Calculated properties

1. Y2Au2In intermetallic in P4/mbm, #127, r2SCAN structure: r2SCAN + Boltzmann transport with a constant relaxation time (remark: this method missed its lab check on Hall coefficients for a constant mean free path; the mean Hall coefficient's sign depends on the scattering that is assumed; so anisotropic that a polycrystal's value can lie far from the mean) ordinary weak-field Hall coefficient at 295 K (negative if electron-like) (field along a) -0.926 ×10⁻¹⁰ m³/C, ordinary weak-field Hall coefficient at 295 K (negative if electron-like) (field along c) -2.48 ×10⁻¹⁰ m³/C, ordinary weak-field Hall coefficient at 295 K (negative if electron-like) (averaged over directions) -1.45 ×10⁻¹⁰ m³/C
2. SiBrN(CH3)2(a) → N(CH3)2(a) + SiBr(a) at the Si-terminated Mo3Si(110) surface: optB88-vdW//rev-vdW-DF2 (remark: not checked against measurements) reaction energy (each species adsorbed separately) 0.36 eV